{"formula": "Co4PrB", "sg": "P6/mmm, hexagonal", "measured": "saturation moment per atom = 0.85 μB (CeCo4B type, 4.2 K)", "xc": "DFT (PBE)", "remark": "4f moments left out", "total magnetic moment per atom [μ_B/atom]": 0.59}
{"formula": "In4Co2Sc5", "sg": "Pbam, orthorhombic", "xc": "DFT (r2SCAN)", "remark": "the magnetic order is undecided", "total magnetic moment per atom [μ_B/atom]": 0.00}
{"formula": "HeAlF3", "sg": "Pm-3m, cubic", "case": "gap: HSE06, wavelength: 157, thickness: 500", "xc": "r2SCAN+rVV10 with independent particles and HSE06's gap, at long wavelengths", "long-wavelength refractive index (IPA)": 1.36, "Δn(ω→0) in the IPA": 0.000}
{"formula": "Fe6Zn2C", "sg": "Fm-3m", "xc": "DFT (r2SCAN)", "ρ [g/cm³]": 7.70, "energy above the convex hull of competing phases [meV atom⁻¹]": 78, "cohesive energy of the solid [eV per atom]": 4.22, "D(EF) [per eV per atom]": 0.49}